First-principles data

When orthorhombic Nb$_{4}$GaC$_{2}$ (space group No. 63) is calculated with r2SCAN, the reflectivity (450 nm) is 47 %, the reflectivity (550 nm) is 51 %, the reflectivity (633 nm) is 55 % and the reflectivity (650 nm) is 56 %.
When tetragonal Y$_{3}$Ir$_{2}$Zn (space group No. 123) is calculated with r2SCAN, the reflectivity (450 nm) is 36 %, the reflectivity (550 nm) is 46 %, the reflectivity (633 nm) is 57 % and the reflectivity (650 nm) is 60 %.
When Ni2DyB2 (space group C2/c, no. 15) is calculated with r2SCAN, the reflectivity (450 nm) is 44 %, the reflectivity (550 nm) is 52 %, the reflectivity (633 nm) is 51 % and the reflectivity (650 nm) is 52 %.
When hexagonal CaIr$_{3}$B$_{2}$ (space group No. 191) is calculated with r2SCAN, the reflectivity (450 nm) is 44 %, the reflectivity (550 nm) is 47 %, the reflectivity (633 nm) is 43 % and the reflectivity (650 nm) is 41 %.